DFT results

Crystal & Symmetry & Case & Method & Remark & Result \\
\hline
hydroxylated hexagonal La$_2$O$_3$(0001) (10.0 OH/nm²) & - & Hf atom (in C4H12HfN2; bonded to 2 N, and to 3 O of the surface) of the adsorbed product of the step O-H* + O-Hf(NMe2)3* → (O)2Hf(NMe2)2* + HNMe2 (earlier: Hf(NMe2)4 binds at O-H and loses NMe2 as HNMe2), coverage = 0.83/nm2 & r2SCAN ΔSCF on r2SCAN+rVV10 geometries & not checked against measurements; one of several forms of this termination; the surface is metastable, as it has a lower form; the product may have lower forms; less sure for a transition metal in a compound & initial-state part of the Hf 4f7/2 shift (relative to Hf bonded to 4 N in gaseous Hf(NMe2)4) -1.00 eV \\
fragmentation of surface-bound SiCl$_3$N(CH$_3$)$_2$ into surface-bound N(CH$_3$)$_2$ and SiCl$_3$ on the Si-terminated (021) plane of C49-type TiSi$_2$ (a shortest, b longest) & - & - & harmonic transition-state theory on RPBE//rev-vdW-DF2 & only an estimate, as no saddle converged & log10 of the reverse reaction rate per site in s⁻¹ at unit coverages and 300 °C -6.0; log10 of the reactive sticking probability at 300 °C -24.4 \\
the gas-phase dissociative electron attachment e⁻ + Zr(CH2tBu)Cl3 → Zr(CH2tBu)Cl2 + Cl⁻ & - & - & ωB97M-V//ωB97X-D3(BJ) & not checked against measurements & thermodynamic threshold energy at 0 K 1.52 eV \\
Si & - & substitutional Tl (Tl$_\text{Si}$), total magnetic moment 1 μB for q = 0 and 0 μB for q = -1 & HSE06 + one-dimensional multiphonon theory & from an extrapolated curve; other routes probably dominate; near or past the s-wave limit, so it only shows fast capture; such values missed their lab check badly, and real capture can be far faster & hole capture cross section by direct multiphonon emission at 300 K for the defect in charge state -1 5.8e-14 cm²; hole capture cross section by direct multiphonon emission at 150 K for the defect in charge state -1 3.4e-14 cm²; hole capture cross section by direct multiphonon emission at 450 K for the defect in charge state -1 8.2e-14 cm²; hole capture coefficient C$_p$ at 300 K by direct multiphonon capture, initial charge state -1 8.9e-07 cm³/s; apparent activation energy E$_σ$ for hole capture at charge -1, from the cross-section near 300 K 0.02 eV \\
the gas-phase dissociative ionization e⁻ + CHBrI → CHBr + I⁺ + 2 e⁻ & - & - & B2GP-PLYP-D3(BJ)//ωB97X-D3(BJ) & not checked against measurements; a ground state's spin is unsure & thermodynamic threshold energy at 0 K 12.74 eV \\
HfZrO4 & Pc & F on O's site next to a vacancy of Hf, polar orthorhombic phase, Hf and Zr in alternate (001) planes, charge -3, on the O site with 2 Hf at 2.04 to 2.13 Å and 1 Zr at 2.17 Å, atom: F with 1 Hf at 2.14 Å, 1 Zr at 2.16 Å and 3 O at 2.46 to 2.76 Å, part of the defect & PBEsol ΔSCF on r2SCAN geometries & such values missed their lab check, which had only other elements & F 1s binding energy minus that of fluorine substituting for oxygen in charge state +1 -1.73 eV \\
*Ru(CH$_2$CHCHCH) → *Ru + *CH$_2$CHCHCH on Ru(10$\bar{1}$1) & - & - & rev-vdW-DF2 & the barrier may be too low, as DFT didn't follow the whole path & transition-state Ru–C bond length for the bond being broken 2.93 Å; ν$_{imag}$ of the transition state (magnitude, slab frozen) 106 cm^-1; transition-state net Bader charge of the adsorbate -0.68 e; zero-point energy contribution to the forward activation barrier -0.04 eV \\
the reaction SiOCH(CH2N(CH3)2)(CH3)* → dmap* + Si* on Ni-terminated δ-Ni2Si(100) (axes b < a < c) & - & dmap: 1-dimethylamino-2-propoxide & harmonic transition-state theory on RPBE//rev-vdW-DF2 & the saddle has no imaginary mode on a rigid slab & log10 k$_f$(200 °C) in s⁻¹ -1.3; log10 k$_f$(300 °C) in s⁻¹ 1.1; log10 k$_f$(400 °C) in s⁻¹ 2.9 \\
ion-pair dissociation of gaseous MgI into Mg⁺ and I⁻ by electron impact & - & - & PBE0-D3(BJ)//ωB97X-D3(BJ) & not checked against measurements & thermodynamic threshold energy at 0 K 6.66 eV \\
a-InGaZnO$_4$ at a low density of 5.53 g/cm³ & - & O atom (bonded to 1 Ga and 3 Zn; 3.63 Å from the defect) at an O vacancy (charge +2; the missing O was bonded to 1 Ga and 2 Zn; nearest metals Zn at 2.2 Å, Ga at 2.3 Å, Zn at 2.5 Å, Zn at 3.1 Å and Ga at 3.7 Å) & HSE06 on r2SCAN geometries & such values missed their lab check; a learned potential made the glass & ¹⁷O quadrupole coupling constant (C_Q) 2.00 MHz \\
clean CoSi$_2$(111) surface with Si–Co–Si trilayer termination & - & C atom (in C8H21N2Si; bonded to 3 H and C; one of 6 alike) of reacted SiH2(NHtBu)2 (split into C8H21N2Si (on Co and Si) and H (on Co and Si)), coverage = 0.91/nm2 & PBEsol ΔSCF on r2SCAN+rVV10 geometries & its lab check passed, but had no case like this; other products may be lower & C 1s binding energy (referenced to the Fermi level, calibrated to one measured line) 284.71 eV \\
reaction CH$_3$C(O)CC(CH$_3$)O* → CH$_3$C(C)O* + CH$_3$CO* on Ru/Si-terminated CsCl-type RuSi(110) & - & - & r2SCAN+rVV10//rev-vdW-DF2 & not checked against measurements & ΔE of reaction with adsorbates at infinite separation 0.52 eV \\
free-standing HfO$_2$ slab (parent phase: polar orthorhombic Pca21, orientation: (111), cation layers: 3) & - & polar c axis, 4 O replaced by 2 F apiece on each surface per 45 Å² cell, faces labeled by the as-cut polarization & one-shot HSE06 on r2SCAN+rVV10 orbitals and geometries & not checked against measurements; the film left that phase as it relaxed, and what it became depends on the search & slab excess energy over the bulk crystal and isolated HF and H$_2$O at 0 K, divided by the combined area of both faces -0.929 J/m²; formation energy relative to bulk monoclinic P21/c and gas-phase HF and H$_2$O at 0 K -362.3 meV per cation; oxygen-to-fluorine substitution energy of the bare film per O replaced by 2 F (reactant HF, byproduct H$_2$O, negative if favorable) -1.555 eV \\
Sc-doped wurtzite AlN with Sc on 33.3% of cation sites & - & +2% biaxially strained (0001) film, disorder represented by a single Al$_{32}$Sc$_{16}$N$_{48}$ SQS, concerted polarization flip through the flat-layered hexagonal structure & r2SCAN & not checked against measurements & energy barrier for polarization reversal 124.1 meV per formula unit; E$_{reversed}$ − E$_{initial}$ (dopants fixed in place) 1.3 meV per formula unit \\
a-SiO$_2$ slab with 4.1 surface OH per nm² & - & reaction [C8H11O2Si]* + Ru(tmm)(CO)3 → [C8H11O2Si]Ru(tmm)(CO)2* + CO (Ru(tmm)(CO)3 = tricarbonyl(trimethylenemethane)ruthenium) at a full inhibitor layer of trimethoxy(phenyl)silane (bound by SiPh(OMe)3 + H* → SiC8H11O2* + CH4O; 2.1 per nm²), lateral cell area: 1.45 nm² & optB88-vdW//r2SCAN+rVV10 & not checked against measurements; an unconfirmed saddle; one patch of a glass that a learned potential made; the slab has a lower form & apparent barrier (transition state vs. separated reactants) 0.89 eV; E$_a$ from the adsorbed state 1.73 eV \\
Mo$_3$Si (molybdenum silicide) & Pm$\bar{3}$n & oxygen trapped by the molybdenum vacancy, O neighboring 1 Si and 2 Mo, vacancy creation included, reference states: O$_2$(g) for added O, elemental molybdenum for removed Mo & r2SCAN & not checked against measurements & solution energy without ZPE correction 0.71 eV; solution energy E$_{sol}$ including zero-point energy 0.73 eV \\
CH$_3$I* → CH$_3$* + I* on the Si-terminated NbSi$_2$(10$\bar{1}$2) surface & - & - & r2SCAN+rVV10//rev-vdW-DF2 & the same calculation in rev-vdW-DF2 missed its lab check & activation energy (E$_a$) relative to the adsorbed reactant state 0.76 eV; TS energy vs. gas-phase reactant 0.03 eV \\
isolated neutral Cd–Ta atom pair & - & head-on impact, CM-frame energies, lowest electronic state obtained & scalar-relativistic MP2 & not checked against measurements; lacks spin-orbit coupling, which matters here & r$_{min}$(E = 1 eV) 2.311 Å; r$_{min}$(E = 3 eV) 2.078 Å; r$_{min}$(E = 10 eV) 1.784 Å; r$_{min}$(E = 30 eV) 1.503 Å; r$_{min}$(E = 100 eV) 1.212 Å \\
BN & F$\bar{4}$3m & B vacancy (V$_\text{B}$), charge 0, spin 3/2, about Td symmetry, nucleus: B with 4 N at 1.52 to 1.58 Å, 1.52 Å from the atom with the most spin, mean of 12 alike & DD-PBE0 on HSE06 geometries & - & isotropic ¹¹B hyperfine coupling constant -5.56 MHz; A$_{dip}$(¹¹B) (A∥ = A$_{iso}$ + 2A_dip) 1.00 MHz; spin density integrated over the atom's Voronoi cell -0.004 electrons \\
the gas-phase dissociative electron attachment e⁻ + GeF2Br → GeFBr⁻ + F & - & - & B2GP-PLYP-D3(BJ)//ωB97X-D3(BJ) & not checked against measurements & thermodynamic threshold energy at 0 K 1.90 eV \\
bcc-W(110)/IrAl(110) (CsCl structure) heterointerface & - & layers bottom-up, 4:2 surface cells, max. strain 2.9%, close-packed directions parallel & r2SCAN & this method missed its lab check; an idealized interface & work of adhesion between lower W and upper IrAl 5.12 J/m² \\
dissociative (e,2e) ionization of gas-phase ZnCl(OH) to OH⁺ and neutral ZnCl & - & - & CCSD(T)//ωB97X-D3(BJ) & not checked against measurements & thermodynamic threshold energy at 0 K 17.21 eV \\
CH$_3$NC(CH$_3$)NCH$_2$ adsorbed on (100)-oriented, Co/Si-terminated CoSi after prior adsorption of 6.8 SiCl per nm² & - & simulation cell of 1.17 nm² in the surface plane & r2SCAN+rVV10//rev-vdW-DF2 & the same calculation in rev-vdW-DF2 missed its lab check on clean surfaces; the layer rearranges into a higher form than its reference, and a lower one may exist; an adsorbed state may be short-lived; the layer has a lower arrangement that the search missed; the slab's lower magnetic state isn't used & adsorption energy ΔE$_{ads}$ (exothermic negative) -2.17 eV; change in adsorption energy relative to the clean surface (positive = weaker binding) 1.24 eV \\
Cl replacing Si at the coincidence heterointerface of the tetragonal polymorph of MoSi$_2$, (110) face, and the N-terminated (111) face of TiN & - & solute replacing Si, d = 0.4 Å from the interface plane, solute density 1/0.71 nm⁻², coincidence cell 4:9, twist 0.1°, ε(TiN) = 0.9%, 0.6% & r2SCAN & not checked against measurements; an idealized interface, with no sites tried inside the TiN; the solute relaxes over 1 Å off that site & segregation energy from substitutional solution in the MoSi$_2$ bulk (negative when the solute is bound) -1.73 eV \\